First-principles data

Task: estimate the scalar-relativistic ωB97M-V result for the bromine–mercury neutral-atom pair in isolation (lowest electronic state found, relative to the separate atoms) (remark: not checked against measurements).
Answer: interatomic potential at 1.4 Å 40.66 eV, interatomic potential at 1.5 Å 26.31 eV, interatomic potential at 1.6 Å 16.79 eV, interatomic potential at 1.8 Å 6.231 eV, interatomic potential at 2 Å 1.633 eV and interatomic potential at 2.2 Å -0.225 eV

Q: What does scalar-relativistic PBE0 give for the yttrium–tungsten neutral-atom pair in isolation (lowest electronic state found, relative to the separate atoms) (remark: not checked against measurements; lacks spin-orbit coupling, which matters here)?
A: The interatomic potential at 1.1 Å is 138.4 eV, the interatomic potential at 1.2 Å is 86.68 eV, the interatomic potential at 1.3 Å is 53.99 eV, the interatomic potential at 1.4 Å is 32.88 eV, the interatomic potential at 1.5 Å is 19.43 eV and the interatomic potential at 1.6 Å is 10.99 eV.

Task: estimate the scalar-relativistic LDA result for the technetium–lutetium neutral-atom pair in isolation (lowest electronic state found, relative to the separate atoms) (remark: not checked against measurements).
Answer: interatomic potential at 1.4 Å 21.58 eV, interatomic potential at 1.5 Å 10.54 eV, interatomic potential at 1.6 Å 4.036 eV, interatomic potential at 1.8 Å -1.911 eV and interatomic potential at 2 Å -4.026 eV

Q: What does scalar-relativistic ωB97M-V give for the copper–cesium neutral-atom pair in isolation (lowest electronic state found, relative to the separate atoms) (remark: not checked against measurements)?
A: The interatomic potential at 2.4 Å is -0.855 eV.

Q: What does scalar-relativistic LDA give for the nitrogen–arsenic neutral-atom pair in isolation (lowest electronic state found, relative to the separate atoms) (remark: not checked against measurements)?
A: The interatomic potential at 0.9 Å is 55.63 eV, the interatomic potential at 1 Å is 29.49 eV, the interatomic potential at 1.1 Å is 13.27 eV, the interatomic potential at 1.2 Å is 3.581 eV, the interatomic potential at 1.3 Å is -1.943 eV and the interatomic potential at 1.4 Å is -4.868 eV.

Q: What does scalar-relativistic MP2 give for the sodium–hafnium neutral-atom pair in isolation (lowest electronic state found, relative to the separate atoms) (remark: not checked against measurements; lacks spin-orbit coupling, which matters here)?
A: The interatomic potential at 0.9 Å is 137.5 eV, the interatomic potential at 1 Å is 91.02 eV, the interatomic potential at 1.1 Å is 61.18 eV, the interatomic potential at 1.2 Å is 41.55 eV, the interatomic potential at 1.3 Å is 28.36 eV and the interatomic potential at 1.4 Å is 19.30 eV.

Task: estimate the scalar-relativistic PBE0 result for an isolated pair of neutral Ca and Ge atoms (lowest electronic state found, relative to the separate atoms) (remark: not checked against measurements).
Answer: interatomic potential at 1.8 Å 4.286 eV, interatomic potential at 2 Å 1.744 eV, interatomic potential at 2.2 Å 0.071 eV and interatomic potential at 2.4 Å -1.010 eV

Task: estimate the scalar-relativistic Hartree-Fock result for an isolated pair of neutral Sb and Os atoms (lowest electronic state found, relative to the separate atoms) (remark: not checked against measurements; lacks spin-orbit coupling, which matters here).
Answer: interatomic potential at 1.1 Å 202.4 eV, interatomic potential at 1.2 Å 133.5 eV, interatomic potential at 1.3 Å 89.12 eV, interatomic potential at 1.4 Å 59.47 eV, interatomic potential at 1.5 Å 40.05 eV and interatomic potential at 1.6 Å 26.14 eV

Task: estimate the scalar-relativistic r2SCAN result for the rhodium–thallium neutral-atom pair in isolation (lowest electronic state found, relative to the separate atoms) (remark: not checked against measurements).
Answer: interatomic potential at 0.9 Å 469.1 eV and interatomic potential at 1 Å 297.2 eV

Q: What does scalar-relativistic r2SCAN give for the magnesium–barium neutral-atom pair in isolation (lowest electronic state found, relative to the separate atoms) (remark: not checked against measurements)?
A: The interatomic potential at 1.1 Å is 89.01 eV, the interatomic potential at 1.2 Å is 65.02 eV, the interatomic potential at 1.3 Å is 47.67 eV, the interatomic potential at 1.4 Å is 34.58 eV, the interatomic potential at 1.5 Å is 25.00 eV and the interatomic potential at 1.6 Å is 18.07 eV.

Task: estimate the scalar-relativistic Hartree-Fock result for the tin–iridium neutral-atom pair in isolation (lowest electronic state found, relative to the separate atoms) (remark: not checked against measurements; lacks spin-orbit coupling, which matters here).
Answer: interatomic potential at 1.8 Å 9.189 eV, interatomic potential at 2 Å 2.707 eV and interatomic potential at 2.2 Å 0.170 eV

Task: estimate the scalar-relativistic LDA result for the rubidium–thallium neutral-atom pair in isolation (lowest electronic state found, relative to the separate atoms) (remark: not checked against measurements).
Answer: interatomic potential at 0.35 Å 10175.1 eV, interatomic potential at 0.4 Å 7023.6 eV, interatomic potential at 0.45 Å 4940.5 eV, interatomic potential at 0.5 Å 3517.8 eV, interatomic potential at 0.6 Å 1911.3 eV and interatomic potential at 0.7 Å 1121.3 eV

Q: What does scalar-relativistic Hartree-Fock give for the arsenic–niobium neutral-atom pair in isolation (lowest electronic state found, relative to the separate atoms) (remark: not checked against measurements)?
A: The interatomic potential at 0.7 Å is 641.3 eV, the interatomic potential at 0.8 Å is 392.0 eV, the interatomic potential at 0.9 Å is 251.8 eV, the interatomic potential at 1 Å is 165.7 eV, the interatomic potential at 1.1 Å is 109.6 eV and the interatomic potential at 1.2 Å is 72.84 eV.

Task: estimate the scalar-relativistic r2SCAN result for an isolated pair of neutral Na and Te atoms (lowest electronic state found, relative to the separate atoms) (remark: not checked against measurements).
Answer: interatomic potential at 0.7 Å 396.7 eV, interatomic potential at 0.8 Å 251.0 eV, interatomic potential at 0.9 Å 156.4 eV, interatomic potential at 1 Å 98.24 eV, interatomic potential at 1.1 Å 63.02 eV and interatomic potential at 1.2 Å 41.48 eV

Task: estimate the scalar-relativistic LDA result for the potassium–antimony neutral-atom pair in isolation (lowest electronic state found, relative to the separate atoms) (remark: not checked against measurements).
Answer: interatomic potential at 0.6 Å 997.6 eV, interatomic potential at 0.7 Å 589.4 eV, interatomic potential at 0.8 Å 367.8 eV, interatomic potential at 0.9 Å 242.0 eV, interatomic potential at 1 Å 163.9 eV and interatomic potential at 1.1 Å 112.2 eV

Task: estimate the scalar-relativistic MP2 result for the helium–barium neutral-atom pair in isolation (lowest electronic state found, relative to the separate atoms) (remark: not checked against measurements).
Answer: interatomic potential at 2.4 Å 0.527 eV, interatomic potential at 2.6 Å 0.381 eV, interatomic potential at 2.8 Å 0.288 eV, interatomic potential at 3 Å 0.219 eV, interatomic potential at 3.25 Å 0.152 eV and interatomic potential at 3.5 Å 0.101 eV

Q: What does scalar-relativistic CCSD(T) give for the lithium–tantalum neutral-atom pair in isolation (lowest electronic state found, relative to the separate atoms) (remark: not checked against measurements; lacks spin-orbit coupling, which matters here)?
A: The interatomic potential at 2.2 Å is -0.613 eV.

Task: estimate the scalar-relativistic PBE0 result for the rubidium–osmium neutral-atom pair in isolation (lowest electronic state found, relative to the separate atoms) (remark: not checked against measurements; lacks spin-orbit coupling, which matters here).
Answer: interatomic potential at 1.1 Å 143.7 eV, interatomic potential at 1.2 Å 91.42 eV, interatomic potential at 1.3 Å 58.66 eV, interatomic potential at 1.4 Å 37.76 eV, interatomic potential at 1.5 Å 24.08 eV and interatomic potential at 1.6 Å 15.02 eV

Q: What does scalar-relativistic r2SCAN give for the scandium–rhodium neutral-atom pair in isolation (lowest electronic state found, relative to the separate atoms) (remark: not checked against measurements)?
A: The interatomic potential at 0.6 Å is 928.7 eV, the interatomic potential at 0.7 Å is 529.2 eV, the interatomic potential at 0.8 Å is 299.8 eV, the interatomic potential at 0.9 Å is 173.9 eV, the interatomic potential at 1 Å is 102.8 eV and the interatomic potential at 1.1 Å is 60.57 eV.

Task: estimate the scalar-relativistic CCSD(T) result for the potassium–scandium neutral-atom pair in isolation (lowest electronic state found, relative to the separate atoms) (remark: not checked against measurements).
Answer: interatomic potential at 1.2 Å 44.88 eV, interatomic potential at 1.3 Å 31.91 eV, interatomic potential at 1.4 Å 22.79 eV, interatomic potential at 1.5 Å 16.30 eV, interatomic potential at 1.6 Å 11.71 eV and interatomic potential at 1.8 Å 6.120 eV

Q: What does scalar-relativistic CCSD(T) give for the helium–niobium neutral-atom pair in isolation (lowest electronic state found, relative to the separate atoms) (remark: not checked against measurements)?
A: The interatomic potential at 0.3 Å is 744.8 eV, the interatomic potential at 0.35 Å is 534.7 eV, the interatomic potential at 0.4 Å is 389.4 eV, the interatomic potential at 0.45 Å is 286.4 eV, the interatomic potential at 0.5 Å is 212.8 eV and the interatomic potential at 0.6 Å is 122.2 eV.

Task: estimate the scalar-relativistic ωB97M-V result for an isolated pair of neutral He and Ir atoms (lowest electronic state found, relative to the separate atoms) (remark: not checked against measurements).
Answer: interatomic potential at 0.35 Å 694.9 eV, interatomic potential at 0.4 Å 489.9 eV, interatomic potential at 0.45 Å 351.4 eV and interatomic potential at 0.5 Å 255.8 eV

Q: What does scalar-relativistic ωB97M-V give for the helium–tellurium neutral-atom pair in isolation (lowest electronic state found, relative to the separate atoms) (remark: not checked against measurements)?
A: The interatomic potential at 0.8 Å is 57.84 eV, the interatomic potential at 0.9 Å is 35.95 eV, the interatomic potential at 1 Å is 22.45 eV, the interatomic potential at 1.1 Å is 14.16 eV, the interatomic potential at 1.2 Å is 9.077 eV and the interatomic potential at 1.3 Å is 5.965 eV.

Q: What does scalar-relativistic Hartree-Fock give for an isolated pair of neutral Be and Sc atoms (lowest electronic state found, relative to the separate atoms) (remark: not checked against measurements)?
A: The interatomic potential at 2.2 Å is 0.885 eV.

Q: What does scalar-relativistic PBE0 give for the osmium–bismuth neutral-atom pair in isolation (lowest electronic state found, relative to the separate atoms) (remark: not checked against measurements; lacks spin-orbit coupling, which matters here)?
A: The interatomic potential at 2 Å is 1.471 eV, the interatomic potential at 2.2 Å is -1.370 eV and the interatomic potential at 2.4 Å is -2.108 eV.

Task: estimate the scalar-relativistic PBE0 result for the boron–arsenic neutral-atom pair in isolation (lowest electronic state found, relative to the separate atoms) (remark: not checked against measurements).
Answer: interatomic potential at 0.8 Å 73.82 eV, interatomic potential at 0.9 Å 46.82 eV, interatomic potential at 1 Å 29.35 eV, interatomic potential at 1.1 Å 17.57 eV, interatomic potential at 1.2 Å 9.614 eV and interatomic potential at 1.3 Å 4.386 eV

Task: estimate the scalar-relativistic r2SCAN result for the lithium–fluorine neutral-atom pair in isolation (lowest electronic state found, relative to the separate atoms) (remark: not checked against measurements).
Answer: interatomic potential at 1.2 Å -3.711 eV

Q: What does scalar-relativistic PBE0 give for the arsenic–indium neutral-atom pair in isolation (lowest electronic state found, relative to the separate atoms) (remark: not checked against measurements)?
A: The interatomic potential at 0.3 Å is 9802.0 eV, the interatomic potential at 0.35 Å is 6599.9 eV, the interatomic potential at 0.4 Å is 4664.9 eV, the interatomic potential at 0.45 Å is 3305.0 eV, the interatomic potential at 0.5 Å is 2358.1 eV and the interatomic potential at 0.6 Å is 1301.7 eV.

Task: estimate the scalar-relativistic CCSD(T) result for the boron–nitrogen neutral-atom pair in isolation (lowest electronic state found, relative to the separate atoms) (remark: not checked against measurements).
Answer: interatomic potential at 0.05 Å 7371.3 eV, interatomic potential at 0.07 Å 4738.6 eV, interatomic potential at 0.1 Å 2871.6 eV, interatomic potential at 0.125 Å 2046.3 eV, interatomic potential at 0.2 Å 897.1 eV and interatomic potential at 0.25 Å 566.7 eV

Q: What does scalar-relativistic Hartree-Fock give for an isolated pair of neutral Li and Sb atoms (lowest electronic state found, relative to the separate atoms) (remark: not checked against measurements)?
A: The interatomic potential at 0.8 Å is 86.34 eV, the interatomic potential at 0.9 Å is 55.53 eV, the interatomic potential at 1 Å is 36.90 eV, the interatomic potential at 1.1 Å is 25.39 eV, the interatomic potential at 1.2 Å is 18.07 eV and the interatomic potential at 1.3 Å is 13.25 eV.

Q: What does scalar-relativistic PBE0 give for the beryllium–lead neutral-atom pair in isolation (lowest electronic state found, relative to the separate atoms) (remark: not checked against measurements)?
A: The interatomic potential at 0.45 Å is 757.5 eV, the interatomic potential at 0.5 Å is 565.1 eV, the interatomic potential at 0.6 Å is 335.1 eV and the interatomic potential at 0.7 Å is 203.1 eV.

Task: estimate the scalar-relativistic CCSD(T) result for the vanadium–lead neutral-atom pair in isolation (lowest electronic state found, relative to the separate atoms) (remark: not checked against measurements).
Answer: interatomic potential at 0.45 Å 3381.8 eV, interatomic potential at 0.5 Å 2463.7 eV, interatomic potential at 0.6 Å 1365.6 eV, interatomic potential at 0.7 Å 778.7 eV, interatomic potential at 0.8 Å 466.1 eV and interatomic potential at 0.9 Å 292.8 eV